Simulation summary

compound & space group & system & functional & remark & isotropic ¹³C hyperfine coupling a [MHz] & axial ¹³C hyperfine coupling b (A∥ = a + 2b) [MHz] & net spin on the atom (in its Voronoi cell) [electrons] \\
\hline
4H-carborundum & P6$_{3}$mc & cobalt at the silicon position (Co$_\text{Si}$), 4H polytype, charge -1, spin 2, on the hexagonal site of Si, about Cs symmetry, nucleus: C with 3 Si at 1.84 to 1.86 Å and 1 Co at 1.98 Å, 1.98 Å from the atom with the most spin, mean of 3 alike & DD-PBE0 on HSE06 geometries & the ground state is unsure & 7.70 & 4.14 & 0.193 \\